Simulation summary

LDA gives Ag3CuIn4 (Pmm2) an average DOS within approximately ±0.2 eV of the Fermi level of 0.352 states/eV per atom. LDA gives β′-CuZn an average DOS within approximately ±0.2 eV of the Fermi level of 0.237 states/eV per atom and an average v_F of 13.74 10⁵ m/s.